rocksalt sodium fluoride (Fm-3m, No. 225)
functional: r2SCAN
electron effective mass: 0.57 m_0

Gd4Zr3O12 (P-1, No. 2)
functional: r2SCAN
electron effective mass: 2.30 m_0

InSiO3 (P-31m)
functional: r2SCAN
electron effective mass: 0.38 m_0

alpha-potassium octahydrotriborate
functional: r2SCAN
electron effective mass: 1.50 m_0